Ag3Se4Te2 (C2/m, No. 12) by r2SCAN+rVV10 -> colour parameter L* 74, CIE 1976 a* coordinate 0.00, CIELAB b* 1, CIELAB chroma 1
Ca2AgZn (P21/m) by r2SCAN meta-GGA -> colour parameter L* 88, CIE 1976 a* coordinate -2, CIELAB b* 5, CIELAB chroma 5
Ba2Bi4Mg2Sc (C2/m, No. 12) by r2SCAN+rVV10 -> colour parameter L* 70, CIE 1976 a* coordinate 0.00, CIELAB b* -4, CIELAB chroma 4
Ta4SiSb2 (I4/mcm) by r2SCAN meta-GGA -> colour parameter L* 77, CIE 1976 a* coordinate 0.00, CIELAB b* 1, CIELAB chroma 1
YAgZn4 (F-43m) by r2SCAN meta-GGA -> colour parameter L* 86, CIE 1976 a* coordinate -3, CIELAB b* 8, CIELAB chroma 9
Hf3Pd2Rh2 (C2/m, No. 12) by r2SCAN meta-GGA -> colour parameter L* 74, CIE 1976 a* coordinate 1, CIELAB b* 1, CIELAB chroma 1
Ca3Ir3Ge8 (C2/m) by r2SCAN meta-GGA -> colour parameter L* 78, CIE 1976 a* coordinate 1, CIELAB b* 2, CIELAB chroma 2
PdPt4Zn2 (R-3m, No. 166) by r2SCAN meta-GGA -> colour parameter L* 84, CIE 1976 a* coordinate 1, CIELAB b* 5, CIELAB chroma 5